At the r2SCAN+rVV10 level, (001)-oriented polar orthorhombic Hf<sub>0.5</sub>Zr<sub>0.5</sub>O<sub>2</sub> (space group Pca2_1) between short-circuited nitrogen-terminated TiN(111) electrodes (8 cation planes thick, ordered alloy, rock-salt TiN strained to fit the film, abrupt single-domain model, polarization counted from cubic fluorite, with 1/2 O removed for each outermost cation at its top interface, polarized away from the top interface, at the interface that the polarization points toward) (remark: not checked against measurements; the film reconstructed here) shows an areal density of O(film)–Ti(electrode) contacts of 1.3 per nm², a shortest contact distance between film O and electrode Ti atoms of 2.00 Å, a mean interfacial bond length between film O and electrode Ti of 2.00 Å, an areal density of Hf(film)–N(electrode) contacts of 6.3 per nm², a shortest contact distance between film Hf and electrode N atoms of 2.25 Å and a mean interfacial bond length between film Hf and electrode N of 2.54 Å.